Simulation summary

Zr2Ru3Si4 in C2/c by r2SCAN => bulk modulus 207 GPa
Mg3ZnO4 in #221 by r2SCAN => density 4.48 g/cm³, energy above competing phases 23 meV/atom, cohesive energy 4.86 eV/atom
LiCeCu2As2 in #164 by r2SCAN => share of the equilibrium shape on {0001} 16.6 %
Y4Al2N in I4/mmm by r2SCAN+rVV10 => density 4.15 g/cm³, energy above competing phases 158 meV/atom, cohesive energy 5.00 eV/atom, states at Fermi level 0.56 per eV per atom